Calculated properties

Formula  Symmetry  Case  Functional  Remark  Result
titanium platinum silicide TiPtSi  F-43m  Mn atom occupying a Ti lattice site, 25% Mn  PBEsol  -  net spin magnetisation per cell 3 μB; largest single-site spin moment (m<sub>max</sub>) 3.380 μB
CsReO4  Fddd  Mo substituting for Re, 1 in 4  PBEsol  -  net spin magnetisation per cell 1.001 μB; largest single-site spin moment (m<sub>max</sub>) 0.202 μB
Zn3SSe2  P63mc  I substituting for Se (site 1 of 2), 25% I  HSEsol  doubtful  net spin magnetisation per cell 0.250 μB; largest single-site spin moment (m<sub>max</sub>) 0.056 μB
cubic ZrCaO<sub>3</sub>  Pm-3m  Nb atom occupying a Zr lattice site, 25% Nb  PBEsol  doubtful  net spin magnetisation per cell 0.001 μB; largest single-site spin moment (m<sub>max</sub>) 0.000 μB
SiO<sub>2</sub>  P2<sub>1</sub>  Sb atom occupying a Si lattice site (site 2 of 2), 1 in 12  PBEsol  -  net spin magnetisation per cell 1.001 μB; largest single-site spin moment (m<sub>max</sub>) 0.215 μB
intermetallic Fe<sub>4</sub>Pt<sub>5</sub>Ni<sub>7</sub>  Cmm2  Ir atom occupying a Pt lattice site (site 4 of 4), 20% Ir  r²SCAN+rVV10  doubtful  net spin magnetisation per cell 21.17 μB
rutile HfO<sub>2</sub>  -  N atom occupying an O lattice site, 1 in 16  WC  -  net spin magnetisation per cell 1 μB; largest single-site spin moment (m<sub>max</sub>) 0.770 μB
chalcopyrite MgSiN<sub>2</sub>  -  Sb atom occupying a Mg lattice site, 1 in 10  PBEsol  doubtful: the moment doesn't fit the electron count, so bands are partly filled on this k-mesh  net spin magnetisation per cell 0.630 μB; largest single-site spin moment (m<sub>max</sub>) 0.145 μB